First-principles data

Calculations on the Sr15Co8SnNb8O48(22-1) surface (No. 5) (NM calculation) with r2SCAN+U (remark: may be polar) yield a surface energy per unit area of 1.74 J/m^2.
Calculations on Zn2WO4 (No. 15) with r2SCAN+U (remark: without LO-TO splitting) yield an ω_max(Γ) of 877 1/cm.
Calculations on cubic ZrO2 (Fm-3m) with r2SCAN yield a shear modulus of 116 GPa and a Young's modulus (Y) of 302 GPa. Experimentally, ZrO2 (Fm-3m) has a Young's modulus of 200 GPa (cubic, ceramic, 293 K). Experimentally, ZrO2 (baddeleyite, P21/c) has a shear modulus of 97 GPa.
With r2SCAN+U, we obtain for the K6Co2O7(10-2) surface (No. 14) a ΔE_ads(H2O) at a metal/metalloid cation site of -1.21 eV, a ΔE_ads(NH3) at a metal/metalloid cation site of -0.71 eV and a H2O adsorption energy minus NH3 adsorption energy on a metal/metalloid cation of -0.50 eV.